Computed values

Compound  System  Functional  Remark  Iridium 4f7/2 electron binding energy below the Fermi level after calibration against a single experimental peak [eV]  Ir 4f7/2 binding energy shift relative to the substrate peak [eV]
bare Ir(111) surface  surface Ir atom (bonded to 9 Ir, and to I of the adsorbate; level with the adsorbate-free surface's top heavy atom; one of 6 alike) beside reacted HfI4 (split into HfI3 (on Ir) and I (on Ir)), coverage = 0.98/nm2  PBEsol ΔSCF on r2SCAN+rVV10 geometries  its lab check passed, but had no case like this; other products may be lower  60.51  -0.30